{"compound": "delafossite YCuO₂", "space_group": "#166", "system": "rhodium atom occupying a copper lattice site (Rh_Cu), 25% Rh substitution", "method": "PBEsol+U", "remark": "doubtful: differences from other cells or methods may come from unequal k-meshes, smearings or other settings", "maximum local spin moment [Bohr magnetons]": 1.529}
{"compound": "KIrF₆", "space_group": "#166", "system": "(11-20)-oriented surface, slab thickness = 3.8 Å", "method": "r²SCAN+rVV10", "maximum local spin moment [Bohr magnetons]": 1.062}